| compound | space group | theory | theoretical bandgap [eV] |
|---|---|---|---|
| FePtSb$_{6}$ | C2/m, No. 12 | TPSSh | 0.44 |